DFT results

r2SCAN+rVV10 gives a surface Ti atom (bonded to 5 N, and to O of the adsorbate; level with the adsorbate-free surface's top heavy atom; one of 3 alike) beside reacted MeSO3H (split into CH3O2S (on Ti) and OH (on Ti)) on clean TiN(100) slab (adsorption density 0.86 nm⁻²) (remark: other products may be lower) a smallest bonded Ti–N distance of 2.11 Å, a distance from Ti to its farthest bonded N neighbor of 2.14 Å and a Ti(surface)-O(adsorbate) bond distance of 2.08 Å.